First-principles data

[GGA-PBEsol] monoclinic GaNaSe2O8 [C2/m] (remark: without LO-TO splitting): highest zone-center phonon = 963 cm⁻¹
[GGA-PBEsol] Mg2PN3 [Cmc21] (remark: without LO-TO splitting): highest zone-center phonon = 985 cm⁻¹